First-principles data

Mo₂Nb₃Ru in Cmmm, biaxially strained by +0.75% in the (001) plane | DFT (r2SCAN) | distance from Ru to its farthest first-shell neighbor 2.793 Å | lattice strain Δd/d_0 of the (001) planes -0.490 %
Sc8Ru6CoRh in Cmmm, +1.5% uniaxial strain along [010] | DFT (r2SCAN) | distance from Ru to its farthest first-shell neighbor 2.777 Å | average strain perpendicular to the loading direction -0.376 %
AlCuRu in Imma | DFT (r2SCAN) | distance from Ru to its farthest first-shell neighbor 2.995 Å
Ti5Ru6 in Immm, +1% biaxial strain in the (100) plane | DFT (r2SCAN) | distance from Ru to its farthest first-shell neighbor 3.075 Å | lattice strain Δd/d_0 of the (100) planes -0.963 %
CoRu5Sn6 in C2/m, -2.4% biaxial strain in the (001) plane | DFT-PBEsol | distance from Ru to its farthest first-shell neighbor 2.902 Å | lattice strain Δd/d_0 of the (001) planes 3.194 %
MoRu₅ in Cmmm, biaxially strained by -1% in the (001) plane | DFT (r2SCAN) | distance from Ru to its farthest first-shell neighbor 2.723 Å | lattice strain Δd/d_0 of the (001) planes 1.124 %
Mn2Ru5RhGa4 in Cm, +3% biaxial strain in the (010) plane | DFT-PBEsol (remark: not the ground state) | distance from Ru to its farthest first-shell neighbor 3.100 Å | lattice strain Δd/d_0 of the (010) planes -2.600 %
Rh₃Ru₅ in P2/m, under an applied pressure of 2 GPa | DFT (r2SCAN) | distance from Ru to its farthest first-shell neighbor 2.690 Å | volume strain ε_V -0.621 %
RuGe in C2/m, +2% uniaxial strain along [001] | DFT-PBEsol | distance from Ru to its farthest first-shell neighbor 3.170 Å
CrIr₆Ru₂ in C2/m, biaxially strained by +1.6% in the (001) plane | DFT (r2SCAN) | distance from Ru to its farthest first-shell neighbor 2.750 Å | lattice strain Δd/d_0 of the (001) planes -0.934 %
Co₂NiRu₃TiW in I2₁2₁2₁ | DFT (r2SCAN) | distance from Ru to its farthest first-shell neighbor 2.690 Å
CrRuV₆ in Cmmm, under an applied pressure of 5 GPa | DFT (r2SCAN) | distance from Ru to its farthest first-shell neighbor 2.558 Å | volume strain ε_V -2.088 %
Co₅Cu₂Ru in Immm | DFT (r2SCAN) | distance from Ru to its farthest first-shell neighbor 2.555 Å
Mo2WRu4Co in C2/m, at 5 GPa | DFT (r2SCAN) | distance from Ru to its farthest first-shell neighbor 2.706 Å | volume strain ε_V -1.565 %
Ru3Co2Rh3 in Pmm2, at 7.5 GPa | DFT-PBEsol | distance from Ru to its farthest first-shell neighbor 2.646 Å | volume strain ε_V -2.370 %